Compound  Space group  System  Functional  Remark  Result
tetragonal Ga5P2As2Sb  I-4m2, No. 119  -  PET-OMAD-S (machine-learned potential)  -  atomic volume 22.7 A^3/atom
trigonal RbNaTeBr6  P312, No. 149  -  DFT-HSE06  doubtful  directionally averaged hole effective mass (harmonic mean) 4.942 mₑ
Sr2SBr2  R-3m  -  vdW-DF-cx  -  lowest zone-center optical phonon frequency (negative if imaginary) 57.88 cm^-1
tetragonal WMn2Pt intermetallic  P4/mmm, No. 123  -  WC  -  electronic DOS in a window of about ±0.2 eV centered on the Fermi energy 0.764 states/eV per atom; average band velocity magnitude at EF 3.840 10⁵ m/s; spin polarization near the Fermi level -33.38 %; largest single-site spin moment (m_max) 1.102 μB
rhombohedral EuOF  -  -  HISS  -  atomic volume 13.9 A^3/atom
orthorhombic Sn2STe  Pmn21, No. 31  -  r2SCAN+rVV10  -  mass density 5.774 g/cm^3; mean nearest-neighbor separation 2.768 Å; a-axis length 4.181 Å; unit cell dimension b 11.59 Å; c-axis length 4.713 Å; mean Sn-site bond distance (CN = 3) 2.804 Å
rhombohedral Cd4HgSTe4  R3m, No. 160  -  DFT-HSE06  -  atomic volume 33.3 A^3/atom
B19 TiPt  Pmma  -1% biaxial strain in the (001) plane  EAM (force field)  without LO-TO splitting  highest Γ-point phonon frequency 268 cm^-1